Simulation summary

When P substituting for N (next to 1 Y and 5 Zr) in YZr2N3 (I4/mmm) (1 in 15) is calculated with r2SCAN+rVV10, the density of states within about 0.4 eV of the Fermi level is 0.254 states/eV per atom.
Experimentally, Cu3Sn (phase not stated) has a formation enthalpy of -8 kcal/mol, or -0.0867 eV/atom. When Cu3Sn (Pm-3m, no. 221) is calculated with SevenNet-l3i5 (machine-learned potential), the energy of formation is 0.03 eV/atom.
We ran r²SCAN on a CaYCu2Ge2(11-20) slab (P-3m1, no. 164) (8.4 Å thin film) and found that its computed band gap is 0.00 eV.
We ran PBEsol+SOC on the (110) surface of Rh4Co (I4/m) (4.2 Å film) and found that its computed band gap is 0.00 eV.
We ran HSE06 on Ga5BAs6 (Pm, no. 6) and found that its onset of strong absorption (10 per μm) is 2.663 eV, its reflectance at 589 nm is 32.47 %, its refractive index at 589 nm is 3.644, its extinction coefficient at 589 nm is 0.129, its refractive index at 193 nm is 1.838 and its extinction coefficient at 193 nm is 3.033.
When a Nb3Al2C(001) slab (P4_132, no. 213) (7.1 Å thin film) is calculated with HSE06, the work function is 3.95 eV.
When TiMnGaC (P6_3mc, no. 186) is calculated with GGA-PBEsol, the lattice constant a is 2.952 Å and the lattice constant c is 12.50 Å.
We ran MS-PBEl on the (110) surface of Rh5Al (P4/mmm) (7.7 Å film) and found that its density of states within about 0.2 eV of the Fermi level is 1.477 states/eV per atom.
We ran HSE06 on cadmium at the palladium position (Cd(Pd)) (site 2 of 3) in Ba2Pd4SbBi3 (C222, no. 21) (on 1 of 12 sublattice sites) and found that its density of states within about 0.4 eV of the Fermi level is 0.401 states/eV per atom.
We ran TASK on the (110) surface of Sr2OTe (Cmcm) (12.2 Å film) and found that its computed smallest direct gap is 3.769 eV.
We ran optB86b-vdW on RuIn2 (P4/mmm) and found that its density of states within about 0.4 eV of the Fermi level is 0.487 states/eV per atom.
When platinum at the rhodium position (Pt(Rh)) in HfRh4Zn2Al (P4/mmm, no. 123) (on 1 of 16 sublattice sites) is calculated with BEEF-vdW, the density of states within about 0.4 eV of the Fermi level is 0.230 states/eV per atom.